{"compound": "yttrium scandium arsenide Y₅Sc₃As₈", "space_group": "R-3m", "system": "neutral Y on the Sc site, 32-atom cell", "method": "hybrid DFT (HSE06)", "calculated electronic gap between occupied and empty levels [eV]": 0.034}
{"compound": "ZnMg₅Hg₂Cd₂Se₁₀", "space_group": "Pm", "method": "r²SCAN50", "median of the energy distribution of optical transitions [eV]": 8.693}
{"compound": "BaLi₂SiTe₄ (100)", "space_group": "I-42m", "system": "15.0 Å film", "method": "hybrid DFT (HSE06)", "mean nearest-neighbour distance [Å]": 2.706, "vertical distance between the film's topmost and bottommost nuclei [Å]": 14.47, "minimum nearest-neighbour distance [Å]": 2.489}
{"compound": "BaScAgS2Se", "space_group": "Cmcm", "system": "Cd substituting for Ag, 1 in 6", "method": "vdW-DF2", "remark": "doubtful: it includes the strain energy of another functional's geometry", "substitution energy [eV]": 0.6}
{"compound": "intermetallic ZrPd₆Au₂ (100)", "space_group": "C2/m", "system": "12.6 Å film", "method": "BLYP", "remark": "doubtful: it includes the strain energy of another functional's geometry", "surface energy σ [J/m²]": 1.0}
{"compound": "Sc6IrCo5", "space_group": "C2/m", "system": "Pt substituting for Co (site 1 of 3), 1 in 15", "method": "DFT (LDA)", "electronic density of states near the Fermi level (within about 0.4 eV) [states/eV per atom]": 0.544}
{"compound": "ZrHfSSe₃", "system": "neutral Se monovacancy (site 1 of 3) in a sheet, 48-atom cell", "method": "hybrid DFT (HSE06)", "remark": "doubtful: a hybrid seldom loses a moment, so this one has probably kept a false state from its start", "calculated largest gap near EF [eV]": 1.488, "net spin magnetization integrated over the cell [μB]": 0.000, "maximum spin magnetic moment on a single atom [μB]": 0.023}
{"compound": "HfRe2S3Se2Te", "space_group": "Cm", "method": "rev-vdW-DF2", "E_f [eV/atom]": -0.7}
{"compound": "zinc telluride (ZnTe)", "space_group": "P-3m1", "system": "neutral H at an interstitial site, 36-atom cell, Zn-rich", "method": "rVV10", "remark": "doubtful", "formation energy E_f [eV]": 1.3}
{"compound": "SnGeTe₂ (100)", "space_group": "Fdd2", "system": "19.4 Å film", "method": "DFT (r2SCAN)", "surface energy σ [J/m²]": 0.3}
{"compound": "intermetallic Co₄Pt", "space_group": "I4/m", "method": "DFT (PBEsol)", "frequency of the lowest Γ-point optical mode (negative values denote imaginary frequencies) [cm^-1]": 156.9}
{"compound": "intermetallic Fe₂IrRh₆ (001)", "space_group": "C2/m", "system": "19.3 Å film", "method": "r²SCAN+rVV10", "total magnetic moment per atom [μB per atom]": 0.9}
{"compound": "Co2NiAl5", "space_group": "I4mm", "system": "(100) surface, 4.0 Å film", "method": "DFT (r2SCAN)", "vacuum work function [eV]": 4.5}
{"compound": "MgLa2Zn", "space_group": "Fm-3m", "method": "DFT (r2SCAN)", "unit-cell parameter a [Å]": 7.716}
{"compound": "lithium barium niobium nitride Li₃Ba₂NbN₄", "space_group": "C2/c", "system": "neutral Nb monovacancy, 60-atom cell", "method": "r²SCAN+D3(BJ)", "remark": "doubtful: a label or description may not fit the structure that was computed", "calculated largest gap near EF [eV]": 1.679, "calculated electronic gap between occupied and empty levels [eV]": 0.370}
{"compound": "YGe₂NbO₈", "space_group": "I-4m2", "system": "Fe on the Ge site (site 1 of 2), 1 in 6", "method": "LAK", "remark": "doubtful", "net spin magnetization integrated over the cell [μB]": 4}